{"formula": "4H-SiC", "sg": "P63mc", "case": "Pt_Si, 4H phase, 1×10²⁰ cm⁻³ defects on Si h sites, charge state +2, without free-carrier scattering, orientationally averaged", "xc": "HSE06 (partly with r2SCAN force constants) + T-matrix and Boltzmann transport", "remark": "the same calculation in r2SCAN missed its lab check on dopants that give free carriers; the defect's scattering is probably a little low; from a small supercell, whose images affect the defect strongly", "thermal conductivity (lattice part, 200 K) [W/m·K]": 184, "thermal conductivity (lattice part, 400 K) [W/m·K]": 115, "thermal conductivity (lattice part, 600 K) [W/m·K]": 86.2}